Calculated properties

Task: estimate the PET-OMAD-S (machine-learned potential) result for InGeSb (P213) (lattice parameters set to AuGeSb values) (remark: without LO-TO splitting).
Answer: ω_max(Γ) 234 cm^-1

Task: estimate the DFT-PBEsol result for ScGaAl2N4 (Cmmm) (ε = +1.5% along [100], all other strain components zero) (remark: without LO-TO splitting).
Answer: ω_max(Γ) 721 cm^-1

Task: estimate the DFT-HSE06 result for BaNi2P2 (I4/mmm) (remark: without LO-TO splitting).
Answer: ω_max(Γ) 339 cm^-1

Q: What does HSEsol give for Rb2TlPO4 (I-42m) (remark: without LO-TO splitting)?
A: The ω_max(Γ) is 1007 cm^-1.